First-principles data

| Compound | System | Method | Remark | Result |
|---|---|---|---|---|
| amorphous mixed oxide of indium, gallium and zinc in the atomic proportions 1:1:4 | O atom (neighbours Ga at 1.96 Å (which has 4 O), Zn at 1.97 Å (4 O), Zn at 2.14 Å (4 O), Zn at 2.14 Å (4 O); 1.78 Å from the defect) at an O vacancy (charge +2; the missing O was bonded to 1 Ga and 3 Zn; nearest metals Ga at 1.8 Å, Zn at 2.0 Å, Zn at 2.3 Å, Zn at 2.5 Å and Ga at 2.9 Å), 1 eV broadening, energy scale calibrated to ZnO's measured peak | LAK with a full core hole on r²SCAN geometries | such values missed their lab check; a learned potential made the glass | onset of the O K-edge absorption (where the cross-section reaches 0.25 Mb) 531.83 eV; centroid of the O K-edge absorption (over 528 to 548 eV) 538.25 eV; peak energy of the O K-edge absorption (the only peak) 533.6 eV |
| amorphous mixed oxide of indium, gallium and zinc in the atomic proportions 1:1:2 | O atom (neighbours In at 2.09 Å (which has 5 O), In at 2.11 Å (6 O), In at 2.18 Å (5 O)), defect-free, quenched sample 7, rearranged to a lower form, 1 eV broadening, energy scale calibrated to ZnO's measured peak | LAK with a full core hole on r²SCAN geometries | such values missed their lab check; a learned potential made the glass | onset of the O K-edge absorption (where the cross-section reaches 0.25 Mb) 530.93 eV; centroid of the O K-edge absorption (over 528 to 548 eV) 538.20 eV; peak energy of the O K-edge absorption (1st of 4 peaks) 532.4 eV; peak energy of the O K-edge absorption (2nd of 4 peaks) 536.2 eV; peak energy of the O K-edge absorption (3rd of 4 peaks) 539.7 eV; peak energy of the O K-edge absorption (4th of 4 peaks) 541.4 eV |